DFT results

gas-phase dissociative electron attachment e⁻ + Rh(CNMe) → Rh + CNMe⁻ (as loosely held pieces), CNMe: methyl isocyanide by ωB97M-V//ωB97X-D3(BJ) (remark: not checked against measurements; a ground state's spin is unsure; an atom's spin-orbit lowering may be too small) => thermochemical threshold Eth(0 K) 2.35 eV
dissociative ionization of gas-phase PO2F by electron impact to give PO2⁺ + F + 2e⁻ by r2SCAN-D4//ωB97X-D3(BJ) (remark: not checked against measurements) => thermochemical threshold Eth(0 K) 15.91 eV
gas-phase dissociative ionization e⁻ + As(OMe) → As + OCH3⁺ (rearranged) + 2 e⁻ by r2SCAN-D4//ωB97X-D3(BJ) (remark: not checked against measurements) => thermochemical threshold Eth(0 K) 10.09 eV
dissociative ionization of gas-phase SnFCl3 by electron impact to give SnFCl2⁺ + Cl + 2e⁻ by PBE0-D3(BJ)//ωB97X-D3(BJ) (remark: not checked against measurements) => thermochemical threshold Eth(0 K) 12.56 eV
gas-phase dissociative electron attachment e⁻ + Te(SiMe3)F → TeF⁻ + SiMe3 by ωB97M-V//ωB97X-D3(BJ) (remark: not checked against measurements) => thermochemical threshold Eth(0 K) 0.76 eV
gas-phase ion-pair formation e⁻ + HfCpF → HfCp⁺ + F⁻ + e⁻ by r2SCAN-D4//ωB97X-D3(BJ) (remark: not checked against measurements; a ground state's spin is unsure) => thermochemical threshold Eth(0 K) 9.63 eV
the gas-phase dissociative ionization e⁻ + SnMe3(CH2SiMe3) → SnMe2(CH2SiMe3)⁺ + CH3 + 2 e⁻ by B2GP-PLYP-D3(BJ)//ωB97X-D3(BJ) (remark: not checked against measurements) => thermochemical threshold Eth(0 K) 8.87 eV
the gas-phase dissociative electron attachment e⁻ + TaF4(OiPr) → TaF3(OiPr)⁻ + F by B2GP-PLYP-D3(BJ)//ωB97X-D3(BJ) (remark: not checked against measurements) => thermochemical threshold Eth(0 K) 4.69 eV
gas-phase dissociative electron attachment e⁻ + MoO(OMe)2 → MoO(OMe) + OCH3⁻ by ωB97M-V//ωB97X-D3(BJ) (remark: not checked against measurements; a ground state's spin is unsure) => thermochemical threshold Eth(0 K) 2.42 eV
gas-phase dissociative ionization e⁻ + Ni(CO)3(py) → Ni(CO)2(py) + CO⁺ + 2 e⁻, py: pyridine by PBE0-D3(BJ)//ωB97X-D3(BJ) (remark: not checked against measurements) => thermochemical threshold Eth(0 K) 15.08 eV
the gas-phase dissociative ionization e⁻ + BCl2(OH) → BCl2⁺ + OH + 2 e⁻ by ωB97M-V//ωB97X-D3(BJ) (remark: not checked against measurements) => thermochemical threshold Eth(0 K) 13.57 eV
electron-induced heterolytic cleavage NbBr5 → NbBr4⁺ + Br⁻ in the gas phase by ωB97M-V//ωB97X-D3(BJ) (remark: not checked against measurements) => thermochemical threshold Eth(0 K) 6.33 eV
electron-induced heterolytic cleavage NBr3 → NBr2⁺ + Br⁻ in the gas phase by ωB97M-V//ωB97X-D3(BJ) (remark: not checked against measurements) => thermochemical threshold Eth(0 K) 7.47 eV
gas-phase negative ion formation via e⁻ + TeCl(NH2) → Te(NH2)⁻ + Cl by ωB97M-V//ωB97X-D3(BJ) (remark: not checked against measurements) => thermochemical threshold Eth(0 K) 1.21 eV
ionizing collision of an electron with a free TiClBr3 molecule producing TiClBr2 + Br⁺ + 2e by r2SCAN-D4//ωB97X-D3(BJ) (remark: not checked against measurements) => thermochemical threshold Eth(0 K) 15.33 eV
the gas-phase dissociative ionization e⁻ + SiH3(OH) → SiH3 + OH⁺ + 2 e⁻ by B2GP-PLYP-D3(BJ)//ωB97X-D3(BJ) (remark: not checked against measurements) => thermochemical threshold Eth(0 K) 18.13 eV